crystal  case  method  remark  result
O-deficient, Mg-doped monoclinic ZrO$_2$ (P21/c), 3.12% of cation sites holding Mg and 1.56% of O sites empty for charge neutrality  0% biaxial strain relative to the polar phase's (001) plane, lowest-energy orientation for this phase, one Zr$_{31}$MgO$_{63}$ SQS cell  HSE06 on r2SCAN+rVV10 geometries  not checked against measurements  theoretical bandgap (counting any defect levels) 5.16 eV
Sn-substituted perovskite CaTiO$_3$ (1 Sn on Ti sites per 8 formula units)  fully relaxed, space group P1  PBEsol  not checked against measurements  theoretical bandgap 2.56 eV
Hf$_{0.5}$Zr$_{0.5}$O$_2$ (polar orthorhombic, No. 29) doped with Ta on 3.12% of cation sites and N on 1.56% of anion sites  zero external stress, random alloy modelled by one Zr$_{16}$Hf$_{15}$TaO$_{63}$N SQS  LDA  not checked against measurements  theoretical bandgap (counting any defect levels) 3.53 eV
monoclinic P21/c Hf$_{0.5}$Zr$_{0.5}$O$_2$ doped with 6.25% Ti on the cation sites  -3% biaxial strain relative to the polar phase's (001) plane, lowest-energy orientation for this phase, one Hf$_{15}$Zr$_{15}$Ti$_2$O$_{64}$ SQS cell  r2SCAN  not checked against measurements  theoretical bandgap (counting any defect levels) 3.53 eV
polar orthorhombic (Pca21) Hf$_{0.5}$Zr$_{0.5}$O$_2$ with La on 6.25% of the cation sites and compensating vacancies on 1.56% of the O sites  (111) film, ε$_{xx}$ = ε$_{yy}$ = 0%, single SQS cell (Hf$_{15}$Zr$_{15}$La$_2$O$_{63}$)  PBEsol  not checked against measurements  theoretical bandgap (counting any defect levels) 3.47 eV
a (110) superlattice of rock-salt SrO and BaO  1 and 1 cation planes in turn, stress-free, space group P4mm  DD-PBE0 on r2SCAN+rVV10 geometries  not checked against measurements  theoretical bandgap 4.27 eV
HfO$_2$ (polar orthorhombic, Pca2_1) co-doped with Al on 12.5% and Ce on 6.25% of cation sites, with charge-compensating vacancies on 3.12% of the O sublattice  zero external stress, random alloy modelled by one Hf$_{26}$Al$_4$Ce$_2$O$_{62}$ SQS  HSE06 on r2SCAN+rVV10 geometries  not checked against measurements  theoretical bandgap (counting any defect levels) 3.34 eV
single-layer SnS sheet with the SnS-type lattice  optimized after seeding polar displacements  HSE06 on r2SCAN+rVV10 geometries  not checked against measurements  theoretical bandgap 2.21 eV
rutile phase of TiO$_2$  (110) film at +2% biaxial strain, space group Ima2  HSE06 on r2SCAN+rVV10 geometries  not checked against measurements  theoretical bandgap 3.45 eV
yttrium-doped tetragonal Hf$_{0.5}$Zr$_{0.5}$O$_2$ (space group P42/nmc) with Y on 6.25% of its cation sites and compensating vacancies on 1.56% of its O sites  +3% biaxial strain relative to the polar phase's (111) plane, lowest-energy orientation for this phase, one Hf$_{15}$Zr$_{15}$Y$_2$O$_{63}$ SQS cell  LDA  not checked against measurements; the tetragonal cell is distorted, and is tetragonal only on average  theoretical bandgap (counting any defect levels) 3.94 eV
wurtzite AlN alloyed with La at 8.33% of cation sites, with La filling contiguous (0001) planes in turn  free of stress, Al$_{44}$La$_4$N$_{48}$ per cell, coherent 180° polarization switching through the hexagonal layered form  HSE06 on r2SCAN+rVV10 geometries  -  theoretical bandgap (at the transition state) 3.16 eV
the 180° domain wall on (10-10) in wurtzite GaN  the zigzag inversion boundary IDB*, at +5% biaxial strain across the polar axis  HSE06 on r2SCAN+rVV10 geometries  not checked against measurements; small changes of the gap are unreliable  theoretical bandgap (of a single domain, on the supercell's k-mesh) 2.51 eV; theoretical bandgap (with the walls, on the supercell's k-mesh) 2.47 eV; VBM position relative to the single-domain VBM 0.03 eV; conduction band minimum relative to that of a single domain -0.01 eV
Pbca-phase ZrO$_2$:Ca (Ca on 3.12% of cation sites) with compensating vacancies on 1.56% and further uncompensated vacancies on 1.56% of O sites  zero external stress, random alloy modelled by one Zr$_{31}$CaO$_{62}$ SQS  PBEsol  not checked against measurements  theoretical bandgap (counting any defect levels) 1.43 eV
van der Waals stack of 5 MoS$_2$ sheets in the order AbA, BaB, AcA, BaB, AbA  anion positions in capital letters, lowest atomic plane first  optB86b-vdW  not checked against measurements  theoretical bandgap 0.97 eV
monoclinic P21/c HfO$_2$ doped with 6.25% Ti on the cation sites  zero external stress, random alloy modelled by one Hf$_{30}$Ti$_2$O$_{64}$ SQS  HSE06  not checked against measurements  theoretical bandgap (counting any defect levels) 4.70 eV
rutile TiO2 with 1 Sn for Ti in 8 formula units  stress-free, space group C2/m  HSE06 on r2SCAN+rVV10 geometries  not checked against measurements  theoretical bandgap 3.53 eV
Ruddlesden-Popper Sr3Ti2O7  (001) film at -0.5% biaxial strain, space group I4/mmm  DD-PBE0 on r2SCAN+rVV10 geometries  not checked against measurements  theoretical bandgap 3.63 eV
NaCl-type Al$_{0.67}$Sc$_{0.33}$N with Gd substituting 8.33% of the cations  zero external stress, random alloy modelled by one Al$_{28}$Sc$_{16}$Gd$_4$N$_{48}$ SQS  r2SCAN  the same calculation in HSE06 missed its lab check; 4f levels left out  theoretical bandgap (counting any defect levels) 1.33 eV
perovskite-phase SrTiO$_3$ with 2 neodymium substituted for strontium and 1 strontium vacancy for every 4 formula units  lowest in energy of the arrangements tried, relaxed to σ$_{ij}$ = 0, Cm space group  DD-PBE0 on r2SCAN+rVV10 geometries  not checked against measurements; 4f levels left out  theoretical bandgap 3.67 eV
single-layer MoSe$_2$ capped with one H-MoSTe layer (Te-Mo-S, S outermost) in AbA-BaB stacking order  stacking written from the bottom layer up, anion sites capitalized, lattice mismatch fully accommodated by strain  rev-vdW-DF2 with spin-orbit coupling  not checked against measurements  theoretical bandgap 0.71 eV
lutetium and tantalum co-doped HfO$_2$, monoclinic P21/c polymorph, 3.12% and 3.12% of cation sites respectively  zero external stress, random alloy modelled by one Hf$_{30}$LuTaO$_{64}$ SQS  HSE06  not checked against measurements  theoretical bandgap (counting any defect levels) 5.25 eV
Be-doped rock-salt MgO (12 Be replacing Mg in 16 formula units)  energetically preferred among sampled configurations, mechanically free, I4132 structure  DD-PBE0 on r2SCAN+rVV10 geometries  not checked against measurements; the rock-salt cell is probably only metastable; the structure is a saddle, not a minimum  theoretical bandgap 9.67 eV
ML NbOBr$_2$ (structure type: NbOI$_2$)  -4% in-plane biaxial strain, relaxed starting from a polar phase  HSE06 on r2SCAN+rVV10 geometries  not checked against measurements; it has no polar well  theoretical bandgap 1.87 eV
polar orthorhombic (space group No. 29) HfO$_2$ with La on 6.25% of cation sites, compensating V_O on 1.56% and uncompensated V_O on 1.56% of O sites  zero external stress, random alloy modelled by one Hf$_{30}$La$_2$O$_{62}$ SQS  PBEsol  not checked against measurements  theoretical bandgap (counting any defect levels) 0.38 eV